{"formula": "MgZnSn2O6", "sg": "R3", "xc": "r2SCAN", "lowest q = 0 optical phonon frequency ν_opt (minus sign if imaginary) [cm^-1]": 129.1}
{"formula": "F6LiRbZr", "sg": "P312", "xc": "HSE06", "lowest q = 0 optical phonon frequency ν_opt (minus sign if imaginary) [cm^-1]": 59.82}
{"formula": "AgIrSc2", "sg": "P4/mmm", "xc": "PBEsol", "lowest q = 0 optical phonon frequency ν_opt (minus sign if imaginary) [cm^-1]": 49.99}
{"formula": "CeFeGe3", "sg": "I4mm", "case": "at 5 GPa", "xc": "PBEsol", "lowest q = 0 optical phonon frequency ν_opt (minus sign if imaginary) [cm^-1]": 114.0}
{"formula": "Fe2Pt3", "sg": "I4/mmm", "case": "on the lattice of Fe2Ni3", "xc": "PBEsol", "lowest q = 0 optical phonon frequency ν_opt (minus sign if imaginary) [cm^-1]": 120.5}
{"formula": "Ga2W", "sg": "Cmcm", "xc": "r2SCAN", "lowest q = 0 optical phonon frequency ν_opt (minus sign if imaginary) [cm^-1]": 103.0}
{"formula": "Rb2Li2SeTe", "sg": "P4mm", "case": "on the lattice of K2Li2SeTe", "xc": "PET-OMAD-S (machine-learned potential)", "lowest q = 0 optical phonon frequency ν_opt (minus sign if imaginary) [cm^-1]": 66.69}
{"formula": "ZrSnPt3Se10", "sg": "P3m1", "xc": "GFN1-xTB (tight binding)", "remark": "doubtful: it relaxed to a cell whose proportions differ from the given one's by over 8%", "lowest q = 0 optical phonon frequency ν_opt (minus sign if imaginary) [cm^-1]": -111.4}